Simulation summary

[rev-vdW-DF2] zirconium iodide (ZrI4) (space group P-43m, No. 215), -1% isotropic strain within the (001) plane: density = 4.340 g/cm³, mean distance to the nearest neighbour = 2.691 Å, shortest distance from Zr to its first shell of neighbours = 2.691 Å, longest distance from Zr to its first shell of neighbours = 2.691 Å, strain normal to the (001) plane = 0.737 %; vs experiment: unstrained ZrI4 (phase not stated): density 4.85 g/cm³ (cubic)
[PET-OMat-S (machine-learned potential)] VNbCN (space group P3m1, No. 156): shear modulus (Hill average) = 130.6 GPa, Young's modulus (Hill average) = 340.6 GPa, elastic constant C11 = 495.8 GPa, elastic constant C12 = 181.0 GPa, elastic constant C13 = 180.3 GPa, elastic constant C33 = 540.3 GPa